Computed values

formula  space group  system  method  remark  result
a-InGaZnO (In:Ga:Zn = 2:1:2)  -  O atom (neighbours Zn at 1.96 Å (which has 4 O), In at 2.15 Å (5 O), In at 2.16 Å (6 O), In at 2.25 Å (6 O)), undefected host, quenched structure no. 4, broadening width 1 eV, energies corrected to reproduce the experimental peak in ZnO  r2SCAN with a full core hole  not checked against measurements; a learned potential made the glass  O K-edge XAS peak cross-section (1st of 2 peaks) 0.87 Mb; σ_peak (O K-edge, 2nd of 2 peaks) 0.86 Mb
Be-doped rock-salt MgO (1 Be replacing Mg in 16 formula units)  -  (001) film clamped to the lattice of TiN, space group Cm, pseudocubic axes a ≤ b, single domain at 0 K and fixed strain  DFT-PBEsol  not checked against measurements; r2SCAN+rVV10 misses the rise in permittivity seen in real (Be,Mg)O films  large-signal out-of-plane permittivity over ±1 MV/cm 10.3; P_ind normal to the film (E = 1 MV/cm, stiffer sense) 0.82 μC cm⁻²; ESD (1 MV/cm, field normal to film, stiffer sense) 0.41 J/cm³
clean C54-TiSi2(001)  -  surface Ti atom (bonded to 8 Si, and to N of the adsorbate; 0.1 Å below the adsorbate-free surface's top heavy atom) beside reacted NO (split into N (on Si and Ti) and O (on Si and Ti)), coverage = 0.64/nm2  PBEsol ΔSCF on r2SCAN+rVV10 geometries  its lab check passed, but had no case like this; the thin slab distorts; the surface is metastable, as it has a lower form; its calibration, in a metal, may not carry over; other products may be lower  binding energy of the Ti 2p3/2 photoemission line (zero at the Fermi level, calibrated using one measured line) 453.78 eV
hcp Ru  P63/mmc  Pt migration by the vacancy mechanism, path: the lowest for long-range travel within one plane, on Ru's site, paired with a vacancy of Ru  DFT-r2SCAN  -  migration energy 2.48 eV